[Ta(C2O4)3(H2O)2]⁻ anion in water, dodecahedral, singlet, ligand bound by 6 carboxyl O; ligand, in any protonation state: oxalate | B3LYP-D4/C-PCM with no outer waters | shortest bond length from Ta to the ligand's carboxyl O: 2.044 Å | longest bond length from Ta to the ligand's carboxyl O: 2.123 Å | shortest bond length from Ta to water: 2.214 Å | longest bond length from Ta to water: 2.232 Å